{"formula": "L10 VIr", "sg": "P4/mmm", "case": "Nb substituting for vanadium (Nb(V)), 1 out of 16", "xc": "PBEsol", "mean density of states in a window of roughly ±0.4 eV centred on E_F [states/eV per atom]": 1.037}
{"formula": "Ag2 Li11 Mg1 Ni4", "sg": "Cm", "xc": "MACE-MPA-0 (machine-learned potential)", "heat of formation [eV/atom]": 0.01}
{"formula": "Al8 C3 N4", "sg": "R-3m", "xc": "HSE12s", "mean density of states in a window of roughly ±0.4 eV centred on E_F [states/eV per atom]": 0.065}
{"formula": "ordered ZnSe0.2Te0.8", "sg": "Cm", "case": "(0 1 0) face, 6.4 Å slab", "xc": "r2SCAN", "IP [eV]": 5.54}
{"formula": "YAgSn", "sg": "P63mc", "xc": "r2SCAN-L", "remark": "doubtful: it includes the strain energy of another functional's geometry", "heat of formation [eV/atom]": -0.60}
{"formula": "ordered Hf0.5Zr0.5NbSi", "sg": "I4mm", "case": "(1 0 0) face, 3.8 Å slab", "xc": "r2SCAN+SOC", "theoretical band-gap energy [eV]": 0.00}
{"formula": "Be12Mo", "sg": "I4/mmm", "case": "neutral Be vacancy (12-fold site), 52-atom cell", "xc": "HSE06", "mean density of states in a window of roughly ±0.4 eV centred on E_F [states/eV per atom]": 0.136}
{"formula": "Al1 Re2", "sg": "I4/mmm", "xc": "LDA", "mean density of states in a window of roughly ±0.4 eV centred on E_F [states/eV per atom]": 0.439}